Formula & Symmetry & Theory & Remark & Highest Γ-point phonon frequency [cm⁻¹] \\
\hline
BaGa₄Se₇ & Pc, No. 7 & r2SCAN+rVV10 & without LO-TO splitting & 298 \\
Sc₂Hf₃N₄ & P3̄m1, No. 164 & DFT (r2SCAN) & without LO-TO splitting & 583 \\
ordered Hf₀.₅Zr₀.₅O₂ & P1̄, No. 2 & DFT (r2SCAN) & without LO-TO splitting & 759 \\
TlSr₂NbO₆ & P2₁/c, No. 14 & DFT (r2SCAN) & without LO-TO splitting & 749 \\
Be₄TeO₇ & F4̄3m, No. 216 & DFT (r2SCAN) & without LO-TO splitting & 987 \\
Mg₃Ta₂Al₁₈ & Fd3̄m, No. 227 & DFT (r2SCAN) & without LO-TO splitting & 423 \\
Bi3FeMo2O12 & C2/c & r2SCAN+U & without LO-TO splitting & 899 \\
MgInCrS₄ & Imma, No. 74 & DFT (r2SCAN) & without LO-TO splitting & 377 \\
LaMnOTe₂ & C2/m, No. 12 & DFT (r2SCAN) & without LO-TO splitting & 393 \\
Cr4GeTe8 & F-43m & r2SCAN+rVV10 & without LO-TO splitting & 247 \\
BaTi(PO₄)₂ & P3̄m1, No. 164 & DFT (r2SCAN) & has imaginary modes; without LO-TO splitting & 1200 \\
MgCuAs & P4/nmm, No. 129 & DFT (r2SCAN) & without LO-TO splitting & 259 \\
CoNb4S8 & P63/mmc & DFT (r2SCAN) & without LO-TO splitting & 415 \\
Zr₂TiSnO₈ & P2, No. 3 & DFT (r2SCAN) & without LO-TO splitting & 774 \\
RbVO(PO₄) & P2₁2₁2₁, No. 19 & r2SCAN+U & without LO-TO splitting & 1157 \\
Ba₆Mg₇H₂₆ & Immm, No. 71 & DFT (r2SCAN) & without LO-TO splitting & 1406 \\
Ba₂IrF₈ & C2/m, No. 12 & DFT (r2SCAN) & has imaginary modes; without LO-TO splitting & 631 \\
Cs₃Ca₂MgCl₉ & P3̄m1, No. 164 & r2SCAN+rVV10 & without LO-TO splitting & 313 \\
LaAg₅Te₄ & Immm, No. 71 & r2SCAN+rVV10 & has imaginary modes; without LO-TO splitting & 143 \\
Cs₂LiY(BH₄)₆ & Fm3̄, No. 202 & DFT (r2SCAN) & without LO-TO splitting & 2505 \\
BaZn₃ScGaO₇ & P6₃mc, No. 186 & DFT (r2SCAN) & without LO-TO splitting & 694 \\
V5W3O20 & P1 & r2SCAN+U & without LO-TO splitting & 969 \\
Ag₂Sc₂HfS₆ & P3̄1m, No. 162 & DFT (r2SCAN) & without LO-TO splitting & 340 \\
HfSn & P213 & DFT (r2SCAN) & without LO-TO splitting & 191 \\
Ca₃Ta₄O₁₂F₂ & R3̄m, No. 166 & DFT (r2SCAN) & has imaginary modes; without LO-TO splitting & 913 \\
Ba2DyBiO6 & Fm-3m & DFT (r2SCAN) & has imaginary modes; without LO-TO splitting & 722 \\
SnPO₃F & P2₁/c, No. 14 & r2SCAN+rVV10 & without LO-TO splitting & 1188 \\
Cs₂LiScI₆ & P3̄m1, No. 164 & r2SCAN+rVV10 & without LO-TO splitting & 302 \\
ordered Ba₀.₂Ca₀.₈Se & C2/m, No. 12 & r2SCAN+rVV10 & without LO-TO splitting & 227 \\
CsYbS₂ & R3̄m, No. 166 & r2SCAN+rVV10 & without LO-TO splitting & 270 \\
Ba₂YTaS₆ & Fm3̄m, No. 225 & r2SCAN+rVV10 & has imaginary modes; without LO-TO splitting & 472 \\
SrGeF₆ & R3̄, No. 148 & DFT (r2SCAN) & without LO-TO splitting & 631 \\